Task: estimate the r2SCAN+rVV10 result for BF$_{3}$ on an unsupported h-BN monolayer (coverage 0.74 per nm², intact).
Answer: minimum non-bonding separation of adsorbate B from surface N 2.84 Å and largest change in d(B–F) from the free to the adsorbed molecule 0.003 Å